Calculated properties

[HSE06 on r²SCAN+rVV10 geometries] t-phase HfO₂ (space group P42/nmc) with 3.12 cation% Sc and 3.12 cation% P, relaxed lattice parameters and positions (zero stress), one Hf₃₀ScPO₆₄ SQS, no configurational averaging (remark: the same calculation in r2SCAN+rVV10 missed its lab check): energy relative to the polar orthorhombic Pca2_1 phase = -4.3 meV per formula unit
[ωB97X-D3(BJ)] reactant adduct of the vapor-phase abstraction step SnCl₂ + GeH₃ → SnCl + GeH₃Cl, S = 1/2: Sn-Cl bond length (bond that breaks during the reaction) = 2.34 Å, Mayer bond index of the Sn-Cl bond that the reaction cleaves = 0.98, Ge-Cl internuclear distance for the bond formed in going from reactants to products = 3.94 Å, Mayer bond order (MBO) of the Ge–Cl bond created during the reaction = 0.03
[PBEsol on HSE06 geometries] HfO2 (Pca21), F on O's site next to N on O's site, charge -1, spin 1/2, on the O site with 3 Hf at a mean 2.10 Å and the O site with 4 Hf at a mean 2.18 Å, about C1 symmetry, nucleus: O with 3 Hf at 2.03 to 2.15 Å, 2.15 Å from the atom with the most spin (remark: this charge is never the stable one; the electron may be partly the host's own): ¹⁷O isotropic hyperfine coupling constant = -11.5 MHz, A_dip(¹⁷O) (A∥ = A_iso + 2A_dip) = -4.72 MHz, CQ(¹⁷O) = 1.76 MHz, net spin within the atom's Voronoi cell = 0.066 electrons
[HSE06] amorphous HfO2 on amorphous InGa3Zn2O8, O atom (bonded to 1 O at 1.29 Å and 1 In at 2.23 Å with an angle of 124°; 3.6 Å from the defect's centre; 2.1 Å into the amorphous InGa3Zn2O8 from the interface) at a Ga vacancy with added 2 H (charge +2; spin moment 1 μB; 2.3 Å into the amorphous InGa3Zn2O8 from the interface) in a stack (remark: one small model of the interface; includes a wider rearrangement of the stack; an unsure alignment; atoms move off their sites; the passivant doesn't stay bonded at the defect): IAO partial charge on O in the ground state = -0.21 e
[r2SCAN] amorphous Ga-Zn-O with Ga:Zn = 5:1, Zn atom (bonded to 4 O; 2.78 Å from the defect) at interstitial H (charge -1; as a hydroxyl; nearest metals Ga at 2.5 Å, Zn at 2.6 Å, Ga at 2.7 Å, Zn at 2.8 Å and Ga at 3.0 Å) (remark: such values missed their lab check; a learned potential made the glass; metals trap two of the electrons): zinc-67 quadrupolar coupling C_Q = 44.6 MHz, ηQ = 0.41
[ωB97M-V/SMD//B3LYP-D4] the aqueous cleavage of the Si-O bond of Si(OH)3-OH by water, 1 further explicit water, in pure water, associative path (remark: this method missed its lab check): Gibbs free energy of activation ΔG‡ at 25 °C for the greatest climb from the reactants or any previously reached minimum = 106.5 kJ/mol, log10(k_Eyring/s⁻¹) per bond at 25 °C in pure water = -5.9
[r²SCAN+rVV10] a shorted capacitor of wurtzite Al0.67Sc0.33N (0001) between Si-ended CoSi2(111) electrodes, 8 cation planes thick, ordered alloy with zigzag chains of the rarer cation, fluorite-type CoSi2 strained to fit the film, abrupt single-domain model, polarized from bottom to top, with one N vacancy in the outermost layer at the top interface, one per 83 Å², neutral cell, planes counted from the interface that the polarization points away from (remark: not checked against measurements; an electrode reconstructed): plane-resolved DOS at E = EF in cation plane no. 7 = 0.0087 per eV per cation, plane-resolved DOS at E = EF in cation plane no. 8 = 0.061 per eV per cation
[ωB97M-V/C-PCM//B3LYP-D4] cleavage of the Si–Si bond in the Si cluster model SiH(SiH₃)₂-SiH₃ by HF in water, with 6 extra water molecules treated explicitly, 1 mol L⁻¹ etchant, direct pathway involving no adduct (remark: this method missed its lab check): G(reactant complex) − G(separated reactants) at 25 °C = 33.7 kJ/mol, free energy of the activated complex relative to the isolated reactants, Si-F bond forming as the Si-Si bond breaks with H transfer, 25 °C = 128.0 kJ/mol, free energy of the product complex with respect to the isolated reactants at 25 °C = -31.6 kJ/mol
[r²SCAN+rVV10] α-cristobalite SiO₂(101) surface with 4.9 single silanol groups per nm², band of the Si-O stretch of OH bonded to Si (the higher in wavenumber of 2 such; one mode per cell) at the reacting site after the step O-Hf(C5H5)2Cl* + H2O → O-Hf(C5H5)2(OH)* + HCl (earlier: HfCp2Cl2 binds at O-H and loses Cl as HCl), 1.6 nm² supercell (remark: not checked against measurements; the product may have lower forms): IIR per cell (E ⊥ surface) = 61 km/mol
[r²SCAN+rVV10] perovskite superlattice with BaTiO₃ and CaTiO₃ layered parallel to the (111) plane, alternating 1 and 1 cation layers, stress-free, SG R3 (No. 146), pseudocubic a ≤ b ≤ c (remark: not checked against measurements; the cell is polar, so this may be a frozen ferroelectric's response): point-charge polarization with formal ionic charges = 30.5 μC/cm²
[binary-encounter-Bethe (BEB) theory on G0W0 levels//ωB97X-D3(BJ)] gaseous C2HF3, name: trifluoroethylene (remark: not checked against measurements): total electron-impact ionization cross section Q_ion(100 eV) = 7.12 Å², total electron-impact ionization cross section Q_ion(200 eV) = 6.44 Å², total electron-impact ionization cross section Q_ion(500 eV) = 4.20 Å², total electron-impact ionization cross section Q_ion(1000 eV) = 2.67 Å²
[HSE06 on r²SCAN+rVV10 geometries] ZrO₂, tetragonal, S.G. P42/nmc, in-plane cell vectors of the polar phase's (011) plane scaled by -3% biaxial strain, own orientation of lowest energy (remark: the same calculation in r2SCAN+rVV10 missed its lab check): energy above the polar Pca2_1 film = -16.0 meV per formula unit
[r2SCAN] amorphous Cu₅₀Zr₅₀ with one Cu atom replaced by Au, mean of the per-site values (remark: not checked against measurements; a learned potential made the glass): substitution energy with bulk Au and bulk Cu as reference states = -0.72 eV
[PBE0-D3(BJ)/SMD//B3LYP-D4] aqueous cleavage of the Si-C bond of SiF3-C≡CH (a cluster model of a low-k film, as made or after a plasma) by OH⁻, plus 3 explicit H2O, etchant conc. 1 M, proceeding associatively (remark: this method missed its lab check): Gibbs free energy of activation ΔG‡ at 25 °C for the greatest climb from the reactants or any previously reached minimum = 84.1 kJ/mol, log10 of the Eyring rate constant per bond (s⁻¹) at 25 °C and 1 M etchant = -1.9
[PBEsol] Al (Fm-3m), kink in the close-packed A ledge with a square microfacet on the (111) surface plane, from the unreconstructed (9 7 13) vicinal surface, kink spacing 7.1 Å, terrace width 9.5 Å (remark: the same calculation in r2SCAN+rVV10 missed its lab check; not converged with the slab's thickness or the k-mesh): kink energy = 81 meV, estimated mean separation of thermally excited kinks (25 °C, independent-kink approximation) = 3.6 nm, estimated mean separation of thermally excited kinks (200 °C, independent-kink approximation) = 1.3 nm, estimated mean separation of thermally excited kinks (400 °C, independent-kink approximation) = 0.86 nm
[r2SCAN] TaSi₂ (tantalum silicide) (P6₂22), interstitial antimony (Sbᵢ) diffusion: net Bader charge of the Sb atom in the transition state = -0.50 e, local magnetic moment on Sb in the transition state = 0 μ_B, relaxation volume at the saddle point = 29.8 Å^3, shortest Sb–Si separation in the transition-state geometry = 2.48 Å, shortest Sb–Ta separation in the transition-state geometry = 2.60 Å
[r²SCAN+rVV10] 5-layer stack of H-MoTe2 in AbA CaC BcB CaC AbA stacking, stacking sequence read from the bottom up, capital letters denote anions: cell parameter a (kept at the isolated-layer value) = 3.536 Å
[ωB97M-V/SMD//B3LYP-D4 with no outer waters] [Ge(C₆H₄O₂)₂(OH)(H₂O)]⁻ anion in water, octahedral, singlet, ligand bound by 4 phenolic O; ligand, in any protonation state: catecholate: IAO charge on Ge = 1.67 e, mean intrinsic atomic orbital charge per catecholate ligand = -1.17 e, q_IAO(OH ligand) = -0.52 e, net IAO charge on the coordinated water molecule = 0.19 e, intrinsic atomic orbital (IAO) charge of the most positive hydrogen = 0.437 e
[r²SCAN+rVV10] HBr/4H-SiC(11-20) at 7.5 HBr nm⁻², from the clean surface, removal of one surface atom as SiBr4(g), surface unit cell of 1.07 nm² (remark: not checked against measurements; an upper bound): E_rem, lowest value among the sites found, any ligands sourced from the surface = 8.74 eV
[rev-vdW-DF2] atomic I on I-precovered (4.9 nm⁻²) Al/Rh-terminated RhAl(110), 1.01 nm² surface supercell: Bader charge on the adsorbate (net) = -0.41 e, ΔΦ (after minus before adsorption) = 0.12 eV, highest harmonic vibrational frequency of the adsorbate = 114 cm-1
[r²SCAN+rVV10 with HSE06 band edges] B1 PbS, Cr_{Pb} (remark: this method missed its lab check on levels): ZPL for capture of a valence-band hole (initial charge state 0) = 0.57 eV, Franck–Condon relaxation energy on hole trapping by the 0 charge state = 0.60 eV, classical hole capture barrier from the configuration coordinate diagram (initial charge 0) = 0.00 eV
[LAK on r²SCAN geometries] amorphous In-Ga-Zn oxide (In:Ga:Zn = 1:4:1), Ga atom (neighbours O at 1.77, 1.80 and 1.82 Å; nearest metal Zn at 3.12 Å; 2.39 Å from the defect) at an O vacancy (charge +2; the missing O was bonded to 1 In, 1 Ga and 1 Zn; nearest metals Ga at 2.4 Å, Zn at 2.6 Å, In at 2.6 Å, Ga at 2.8 Å and Ga at 2.9 Å) (remark: such values missed their lab check; a learned potential made the glass): gallium-71 quadrupolar coupling C_Q = 62.4 MHz, ηQ = 0.22
[PBEsol] zinc-blende AlAs (F-43m), Geᵢ, lowest-energy state along the hop path (remark: not checked against measurements): relaxation volume at charge +2, Fermi level at the top of the valence band = 15.4 Å^3, V_rel (q = +2, EF = CBM) = 8.0 Å^3
[r²SCAN+rVV10] amorphous TiSi2O6, reaction Si-O + NH3 → Si-NH2 + H-O of one molecule with one Si-O bond, at one 1.63 Å bond picked as typical, with the attacked Si bonded to 4 O, and the leaving O to 2 Si at an angle of 126° to the bond, in the product (remark: a learned potential made the glass; other bonds change too): net Bader charge of the silicon atom under attack = 3.21 e, Bader charge on the leaving O atom = -1.45 e, AIM charge on the nitrogen atom from the reactant molecule = -1.57 e, net Bader charge on the transferring H = 0.64 e
[HSE06] wurtzite AlN (P63mc), Zr on Al's site next to interstitial H, charge +1, spin 1/2, about Cs symmetry, nucleus: Al with 4 N at 1.88 to 1.90 Å, 3.92 Å from the atom with the most spin, mean of 2 alike (remark: this charge is never the stable one): net spin within the atom's Voronoi cell = 0.013 electrons, PAW-sphere s spin population of the atom = 0.003 electrons, l = 1 component of the spin population in the atom's PAW sphere = 0.007 electrons, d contribution to the site's PAW-sphere spin magnetisation = 0.002 electrons
[r²SCAN+rVV10] (Y,P)-codoped HfO₂ in the non-polar Pbcn phase, with Y on 3.12% and P on 3.12% of cation sites, relaxed lattice parameters and positions (zero stress), one Hf₃₀YPO₆₄ SQS, no configurational averaging (remark: not checked against measurements): theoretical energy gap (counting any defect levels) = 5.08 eV
[r²SCAN + T-matrix and Boltzmann transport] α-GaN, La_{Ga}, q = +1, spin 1/2, defects at 1×10²⁶ m⁻³, phonon-electron scattering omitted, mean over crystal directions (remark: this method missed its lab check on dopants that give free carriers; the defect's scattering is probably a little low; leaves out scattering by the defect's spin or reorientation; rough, as its electronic state depends on the k-points; sensitive to a small gap between the defect's levels): lattice thermal conductivity at 300 K with defect scattering from force-constant changes only = 76.1 W m-1 K-1
[rev-vdW-DF2] H₂(a) → 2 H(a) step on a Ni₂Al₃(10-11) slab with Al termination: d(H–H) at the saddle point for the bond being cleaved = 0.92 Å, TS imaginary mode frequency with a frozen slab (absolute value) = 242 cm-1, Bader charge on the adsorbate in the transition state (net) = -0.53 e, zero-point energy correction to the forward activation energy = -0.04 eV
[r²SCAN with a full core hole] a-In–Ga–Zn–O with cation ratio In:Ga:Zn = 2:1:1, O atom (neighbours In at 2.07 Å (which has 5 O), In at 2.13 Å (6 O), In at 2.24 Å (6 O), In at 2.29 Å (5 O)), defect-free, melt-quenched sample 5, broadened by 1 eV, energy scale aligned to the experimental peak of ZnO (remark: not checked against measurements; a learned potential made the glass): O K-edge σ_abs at peak 1 of 2 = 1.09 Mb, peak absorption cross section at the oxygen K edge (2nd peak out of 2) = 0.81 Mb
[optB88-vdW//rev-vdW-DF2] H₂O on the Si/Ti-terminated (0001) surface of Ti₅Si₃ (remark: the same calculation in rev-vdW-DF2 missed its lab check on binding energies; the program warned about an electronic state): adsorption Gibbs free energy ΔG_ads(T, p) at T = 200 °C and p = 10 Pa, harmonic approximation = 0.19 eV, adsorption Gibbs free energy ΔG_ads(T, p) at T = 300 °C and p = 10 Pa, harmonic approximation = 0.41 eV, adsorption Gibbs free energy ΔG_ads(T, p) at T = 400 °C and p = 10 Pa, harmonic approximation = 0.62 eV
[r²SCAN-D4 on a saddle from the learned potential OrbMol-v2] F + SiH(CH₃)₃ → HF + Si(CH₃)₃ (abstraction, gas phase) (remark: not checked against measurements; DFT didn't confirm this saddle): E_elec(TS) − E_elec(separated reactants) on the doublet surface = -14.8 kJ/mol
[r2SCAN] amorphous In-Ga-O with In:Ga = 3:1, In atom (bonded to 6 O at 2.14 to 2.29 Å), non-defective cell, melt-quench realization 7 (remark: such values missed their lab check, which had only other elements; a learned potential made the glass; the sign means little, as η is near 1): C_Q (e²qQ/h) of ¹¹⁵In = 149 MHz, ηQ = 0.90